Within one-shot HSE06 on r²SCAN+rVV10 orbitals and geometries, an unsupported (110) nanosheet comprising 6 cationic layers of t-Hf₀.₅Zr₀.₅O₂ (P42/nmc) (indexed with a = 3.6 Å, b = 3.6 Å, c = 5.2 Å, alternating Hf/Zr layers, coverage of 1 HCl per 26 Å² surface cell on each side) (remark: not checked against measurements; the bare film is only metastable; it may have no barrier to the lower form; only metastable) is found to have an energy change from the bare film (per HCl taken up, negative if favorable) of -1.613 eV.
An O atom (bonded to 2 Si at 1.65 Å with an angle of 123°; 2.9 Å from the defect's centre; 3.3 Å into the amorphous SiO2 from the electrode's outer plane) at C on O's site (1.4 Å outside the electrode's outer plane) in a stack of metal-insulator-metal stack (amorphous SiO₂, Mo(110) electrodes, O excess of 1.8 atoms/nm²) was studied in LAK ΔSCF on r²SCAN geometries (remark: atoms' shifts narrowly missed their lab check; one small model of the interface; the stack has a lower, rebuilt form; the shift's zero is unsure by a few tenths of an eV), where its core-level O 1s binding-energy shift (relative to the mean line 3 to 5.5 Å from the metal in the amorphous SiO2 without the defect) equals -0.79 eV.
Cl on the O site in orthorhombic ZnMgO₂ in No. 26 (ordered alloy, Wyckoff position 2a, neighbors: 2 Mg + 2 Zn, mean distance 1.98 Å, elemental reservoirs) was studied in rev-vdW-DF2 with HSE06 band edges (remark: not converged with the cell's size; not checked against measurements), where its formation energy with Fermi level in mid gap equals 1.24 eV and its most stable charge with Fermi level in mid gap equals 1 e.
Within HSE06 on r²SCAN geometries, a Ga atom (bonded to 4 O; 3.34 Å from the defect) at interstitial H (charge -1; as H on metal; nearest metals Ga at 1.7 Å, Zn at 1.7 Å, Zn at 2.7 Å, Ga at 3.3 Å and Ga at 3.3 Å) in glassy InGaZnO₄ (remark: such values missed their lab check; a learned potential made the glass; usually not the lowest form at this charge; includes a lasting rearrangement of the glass) is found to have a quadrupole coupling C_Q of ⁷¹Ga of -12.9 MHz.
A Ga atom (bonded to 4 O at 1.79 to 1.89 Å) in non-crystalline In-Ga oxide of metal composition In:Ga = 3:1 (defect-free quenched configuration #5) was studied in r²SCAN (remark: such values missed their lab check; a learned potential made the glass), where its quadrupole coupling C_Q of ⁷¹Ga equals -14.5 MHz and its field-gradient asymmetry η equals 0.67.
Within RPBE//rev-vdW-DF2, the CH₂CHNH₂ adsorbate on the Co/Si-terminated CoSi₂(110) facet (remark: the same calculation in rev-vdW-DF2 missed its lab check) is found to have an adsorption energy (negative if bound) of -0.64 eV and a formation energy (against CH4(g), NH3(g) and H2(g)) of 2.39 eV.
Within r²SCAN+rVV10, polar orthorhombic (Pca21) Hf0.5Zr0.5O2 ((101) film at +1% biaxial strain, one quasi-random Hf16Zr16O64 cell, lowest unconstrained path found for polarization reversal in 32 formula units) is found to have a volume per cation site (at the transition state) of 33.68 Å³ and a theoretical band gap (at the transition state) of 4.81 eV.
A Zr atom (bonded to 3 N and 5 C) of intact adsorbed ZrCp(NMe2)3 on clean (100) surface of germanium with p(2×2) ordering of buckled dimers (θ = 0.78 nm⁻²) was studied in HSE06 ΔSCF on r²SCAN+rVV10 geometries (remark: not checked against measurements; less sure, as electrons probably drifted into a level that the hole pulls down; less sure for a transition metal in a compound), where its core-level Zr 3d5/2 binding-energy shift (relative to Zr bonded to 3 N and 5 C in gaseous ZrCp(NMe2)3) equals 1.28 eV.
A native N interstitial paired with a native N interstitial in AlN (charge +1, spin 1/2, about C1 symmetry, nucleus: Al with 4 N at 1.87 to 1.88 Å, 2.66 Å from the atom with the most spin) was studied in DD-PBE0 on HSE06 geometries (remark: the isotropic part lacks core polarization), where its isotropic ²⁷Al hyperfine coupling a equals 15.7 MHz and its axial ²⁷Al hyperfine coupling b (A∥ = a + 2b) equals 1.84 MHz.
Within HSE06, Ce on Al's site in MgAl2O4 spinel in Fd-3m (remark: a charge may not be stable; not checked against measurements) is found to have a lowest stable charge of -1 e.
H–I bond scission in adsorbed HI to give adatoms on fluorine-precovered Ir(111) (13.6 F atoms/nm²) (1.03 nm² surface supercell) was studied in harmonic transition-state theory on optB88-vdW//rev-vdW-DF2 (remark: the same calculation in rev-vdW-DF2 missed its lab check on clean surfaces' barriers), where its log10 of the backward rate constant in s⁻¹ (300 °C, per site at unit coverages) equals 7.1.
Within r²SCAN on HSE06 geometries, Hf on the Al site paired with Si on the Al site in alpha-Al₂O₃ in No. 167 (charge +1, spin 1/2, about C3 symmetry, nucleus: O with 2 Al at 1.80 to 1.81 Å and 1 Hf at 2.04 Å, 2.39 Å from the atom with the most spin, mean of 3 alike) (remark: this charge is never the stable one; in a test radical the isotropic part was over 25% off the all-electron value) is found to have an isotropic ¹⁷O hyperfine coupling a of -70.8 MHz and an axial ¹⁷O hyperfine coupling b (A∥ = a + 2b) of -17.2 MHz.